compound & space group & system & method & remark & result & experimental value \\
\hline
C54 TiSi₂ & Fddd & (100) slab, 7.1 Å thick film & DFT-PBEsol & - & mean nearest-neighbour (NN) spacing 2.457 Å; slab thickness d between the centres of the outermost atoms 5.894 Å; smallest interatomic separation 2.403 Å & - \\
W₂ZnCdO₈ & P2 & - & DFT-PBEsol & - & a-axis lattice constant 4.838 Å; b 5.843 Å; c 5.004 Å; density 7.907 g cm⁻³; mean nearest-neighbour (NN) spacing 1.895 Å; conventional-cell β 91.02 deg & - \\
AlScO₃ & C2/m & - & MACE-MPA-0+D3(BJ) (machine-learned potential) & - & E_f -3.42 eV per atom & - \\
CdCl2-type CoCl₂ & R-3m & two-dimensional crystal, 2-layer & DFT-HSE06 & - & total magnetic moment per atom 1.00 μ_B/atom & - \\
Ta₂SSe₃ & P3m1 & Br substitutional on Se (site 3 of 3), 1 out of 12 & PBE+D3(BJ) & - & substitution energy -0.56 eV & - \\
CaF₂ & Pmc2₁ & (010) slab, 4.2 Å thick film & DFT-PBEsol & - & EA 2.53 eV & - \\
In2SeS & P-3m1 & sheet, 4 layers & PBE+D3(BJ) & - & calculated E_gap 0.87 eV & - \\
CuI & P3m1 & two-dimensional crystal, 2-layer & DFT-HSE06 & - & VBM depth below vacuum 5.57 eV & CuI (F-43m): ionisation energy 5.2 eV \\
Al₃InN₄ & P3m1 & - & PET-OMat-S (machine-learned potential) & - & E_f -1.00 eV per atom & - \\
CeB₆ & Pm-3m & - & DFT-PBEsol & - & largest atomic spin magnetic moment 0.512 μ_B & ordered moment 0.7 μB (CaB6 type, for Ce, 1.3 K) \\
rhombohedral GeSe & - & (11-20) slab, 11.7 Å thick film & DFT-PBE & doubtful: it includes the strain energy of another functional's geometry & surface energy γ 0.30 J/m2 & - \\
MoTiN₂ & C2/m & neutral N-site vacancy (next to 2 Mo and 4 Ti), pure-element reservoirs, 32-atom supercell & DFT-PBEsol & - & E_form 3.36 eV & - \\
GeS₂ & Ibam & Al substitutional on Ge, -2.4% biaxial strain in the (001) plane, 1/12 doping & rVV10 & - & a-axis lattice constant 5.658 Å; b 8.782 Å; c 5.971 Å; average bond length at the dopant site (4 nearest neighbors) 2.284 Å; relative variation of the volume per atom 0.162 % & - \\
VTiCN & R3m & neutral H interstitial, pure-element reservoirs, 28-atom supercell & r2SCAN+rVV10 & doubtful: it includes the strain energy of another functional's geometry & E_form 1.57 eV & - \\
Cd₂Ba₃Sb₄ & C2/m & (010) slab, 9.9 Å thick film & DFT-PBE & - & surface energy γ 0.52 J/m2 & - \\
OsSb₂ & Pnnm & (100) slab, 6.0 Å thick film & DFT (LDA) & - & work function 4.65 eV & - \\